| compound | space group | case | method | remark | result |
|---|---|---|---|---|---|
| In₂O₈SnTe | Cmmm | - | PBEsol | - | average volume per atom 12.5 Å3/atom |
| CsLuTe2 | P63/mmc | - | PBEsol | - | average volume per atom 36.5 Å3/atom |
| paramontroseite vanadium(IV) oxide | - | lead replacing vanadium (Pb_V), 1 in 8 | HISS | doubtful: the cell isn't fully relaxed | N(E) within ~0.4 eV of E_F 0.002 states/eV per atom; total magnetic moment per cell 5 Bohr magnetons; largest on-site spin moment 0.844 Bohr magnetons |
| Mg₃SSe₂SnTe | Cm | - | r2SCAN | - | strong-absorption onset (α = 10 μm⁻¹) 2.145 eV; reflectance at 589 nm 37.03 %; index of refraction at 589 nm 4.079; extinction coefficient κ (λ = 589 nm) 0.337; index of refraction at 193 nm 1.869; extinction coefficient κ (λ = 193 nm) 1.850 |
| GaSb₂Ti₃Zr₃ | P6̄2m | - | SevenNet-0 (machine-learned potential) | - | ΔH_f -0.60 eV atom⁻¹ |
| Co₇Si₂Y₃ | C2/m | gallium replacing silicon (Ga_Si), 1 in 6 | MACE-MPA-0 (machine-learned potential) | - | substitution energy 0.95 eV |
| Al₂Ga₆P₅Sb₃ | R3m | neutral phosphorus-on-aluminum antisite (P_Al) (site 2 of 2), 48-atom cell, from the pure elements | HSE06 | doubtful: it includes the strain energy of another functional's geometry | E_f 2.26 eV |
| BiCs₄Rb₂Sb | P6̄m2 | - | HSE06 | - | calculated max. energy gap near E_F 0.460 eV; calculated occupied-unoccupied gap 0.460 eV |
| dizirconium silicide | P6̄2m | (101̄0) face, 6.3 Å film | HSE06 | doubtful: it includes the strain energy of another functional's geometry | E_surf 2.23 J/m2 |
| In2SeS | Pmn21 | (110) surface, 7.6 Å film | PBEsol | - | electron affinity (EA) 4.64 eV |
| Al₂Se₃TeZn | P1 | neutral missing tellurium atom (v_Te), 35-atom cell | HISS | - | calculated max. energy gap near E_F 3.113 eV; calculated occupied-unoccupied gap 3.113 eV |
| WCr3 | - | (110) film, about 8 Å thick, with Fe for the outermost Cr | LDA | - | magnetic moment per atom 0.63 μB per atom |
| LuN₂OTa | Fmmm | - | HSE06 | - | average volume per atom 12.0 Å3/atom |
| Au₃Hf₃Ir₂ | P6̄2m | cadmium replacing gold (Cd_Au), 1 in 9 | LDA | doubtful | N(E) within ~0.4 eV of E_F 0.505 states/eV per atom |
| GeSn | Pmma | (001) face, 18.5 Å film, hydrogen-capped | rSCAN | - | N(E) within ~0.2 eV of E_F 0.041 states/eV per atom |
| AgInOS | P2/m | - | AM05 | doubtful: it includes the strain energy of another functional's geometry | formation energy referenced to the R3̄m phases of AgInO₂ and AgInS₂ 111.5 meV atom⁻¹ |